Simulation summary

| compound | symmetry | system | method | result |
|---|---|---|---|---|
| HfZrO4 | Cmmm | at 9 GPa | PET-OMAD-S (machine-learned potential) | average volume per atom 12.0 Å³/atom |
| ordered CdS0.2Se0.6Te0.2 | R3m | -2.4% strain applied along the [11-20] axis | r2SCAN meta-GGA | a-axis length 4.370 angstrom; c-axis lattice parameter 53.75 angstrom; ρ 5.472 g/cc; average distance from each atom to its closest neighbor 2.636 angstrom; minimum first-shell distance around S 2.533 angstrom; longest S–X distance (X = first-shell neighbor) 2.613 angstrom |